Within DFT (PBEsol), a neutral Sn vacancy (site 2 of 2) in Sn3GeO8 (space group Immm) (24-atom cell) is found to have an average nearest-neighbor outward relaxation at the defect site of 0.044 Å and a greatest distance moved by any host atom of 0.090 Å.
Within r2SCAN meta-GGA, a neutral Na vacancy (VNa) (11-fold site) in hexagonal Na<sub>3</sub>Bi (space group P6<sub>3</sub>/mmc, #194) (24 atoms/cell) is found to have an average nearest-neighbor outward relaxation at the defect site of -0.112 Å and a greatest distance moved by any host atom of 0.337 Å.
Within DFT (PBE), a neutral W vacancy (VW) in WMo<sub>3</sub>N<sub>4</sub> (space group P-3m1, #164) (32 atoms/cell) is found to have an average nearest-neighbor outward relaxation at the defect site of 0.003 Å and a greatest distance moved by any host atom of 0.107 Å.
A neutral C-on-N antisite in Nb2CN (space group Pmmn) (32-atom cell) was studied in DFT (PBEsol), where its average nearest-neighbor outward relaxation at the defect site equals -0.055 Å and its greatest distance moved by any host atom equals 0.071 Å.
A neutral O vacancy (VO) (next to 1 Ge and 2 Si) in GeSiO<sub>4</sub> (space group P2<sub>1</sub>/c, #14) (36 atoms/cell) was studied in DFT (PBEsol), where its average nearest-neighbor outward relaxation at the defect site equals -0.035 Å and its greatest distance moved by any host atom equals 0.308 Å.
A neutral monovacancy (VGe) in diamond-cubic Ge (32 atoms/cell) was studied in DFT (PBE), where its average nearest-neighbor outward relaxation at the defect site equals -0.210 Å and its greatest distance moved by any host atom equals 0.210 Å.
Within DFT (PBE), a neutral Cd-on-Te antisite (CdTe) in cubic CdTe (32 atoms/cell) is found to have an average nearest-neighbor outward relaxation at the defect site of 0.060 Å and a greatest distance moved by any host atom of 0.060 Å.
A neutral Cl vacancy (VCl) in LiCl (space group Immm, #71) (32-atom simulation cell, +1.6% equibiaxial strain parallel to (110)) was studied in DFT (PBEsol), where its average nearest-neighbor outward relaxation at the defect site equals -0.019 Å and its greatest distance moved by any host atom equals 0.024 Å.
Within DFT (PBEsol), a neutral Si-on-Co antisite (SiCo) in B20 CoSi (space group P2<sub>1</sub>3, #198) (32 atoms/cell) is found to have an average nearest-neighbor outward relaxation at the defect site of 0.023 Å and a greatest distance moved by any host atom of 0.142 Å.
Within DFT (PBEsol), a neutral Ta vacancy (VTa) in TaSi<sub>4</sub>C<sub>5</sub> (space group P3m1, #156) (40 atoms/cell) is found to have an average nearest-neighbor outward relaxation at the defect site of 0.077 Å and a greatest distance moved by any host atom of 0.295 Å.
Within r2SCAN meta-GGA, a neutral As vacancy (VAs) (site 4 of 4) in Ga<sub>5</sub>PAs<sub>4</sub> (space group Cm, #8) (30 atoms/cell) is found to have an average nearest-neighbor outward relaxation at the defect site of -0.204 Å and a greatest distance moved by any host atom of 0.596 Å.
A neutral Sc vacancy (VSc) (site 2 of 2) in Sc<sub>3</sub>Al<sub>2</sub>N<sub>5</sub> (space group R-3m, #166) (40 atoms/cell) was studied in DFT (PBE), where its average nearest-neighbor outward relaxation at the defect site equals 0.096 Å and its greatest distance moved by any host atom equals 0.107 Å.
Within r2SCAN meta-GGA, a neutral Rh-on-Co antisite (RhCo) in RhCoAl<sub>2</sub> (space group P4/mmm, #123) (32 atoms/cell) is found to have an average nearest-neighbor outward relaxation at the defect site of 0.043 Å and a greatest distance moved by any host atom of 0.043 Å.
Within DFT (PBE), a neutral P-on-B antisite (PB) (4-fold site) in B<sub>2</sub>NP (space group P3m1, #156) (36 atoms/cell) (remark: doubtful: the result may have an error that comes from the set-up or the analysis) is found to have an average nearest-neighbor outward relaxation at the defect site of 0.217 Å.
A neutral Al vacancy (VAl) (site 1 of 2) in beta-AlF<sub>3</sub> (24 atoms/cell) was studied in DFT (PBEsol), where its average nearest-neighbor outward relaxation at the defect site equals -0.048 Å and its greatest distance moved by any host atom equals 0.321 Å.
Within DFT (PBEsol), a neutral Au vacancy (VAu) (2-fold site) in Au<sub>2</sub>PbP<sub>2</sub> (space group Cmcm, #63) (30 atoms/cell) is found to have an average nearest-neighbor outward relaxation at the defect site of -0.200 Å and a greatest distance moved by any host atom of 0.211 Å.